DFT results

compound & symmetry & case & theory & remark & highest phonon wavenumber at q = 0 (without LO–TO splitting) [cm^-1] \\
\hline
CdSnSiO5 & C2/c & under uniaxial strain of -2.4% in the [001] direction & PBEsol & without LO-TO splitting & 931 \\
InAlPSb & R3m & lattice parameters set to InAlAsSb values & r2SCAN & without LO-TO splitting & 337 \\
3R-ScCuO2 & - & (11-20)-plane biaxial strain: +0.5% & r2SCAN & without LO-TO splitting & 691 \\
aluminium phosphide (AlP) & P42/mnm & (100)-plane biaxial strain: +1.5% & LDA & without LO-TO splitting & 456 \\